{"compound": "Na2LiSb", "space_group": "Fm-3m", "method": "PBE0-1/3", "computed E_g [eV]": 2.11}
{"compound": "Al3PdSc2", "space_group": "R-3m", "method": "HSE06 hybrid DFT", "computed E_g [eV]": 0.00}